HgZnAsI (P3m1), on the lattice of CdZnAsI
functional: hybrid DFT (HSE06)
theoretical smallest direct gap: 0.555 eV

Sn2ZrTiO6 (Amm2, No. 38), +1.5% biaxial strain in the (001) plane, other dimensions held
functional: DFT (r2SCAN)
theoretical smallest direct gap: 2.311 eV

TiSiC2 (P3m1, No. 156), -1% biaxial strain in the (0001) plane
functional: hybrid DFT (HSE06)
theoretical smallest direct gap: 2.196 eV

Pb2SnTiS6 (Amm2, No. 38), at 4 GPa
functional: hybrid DFT (HSE06)
theoretical smallest direct gap: 1.001 eV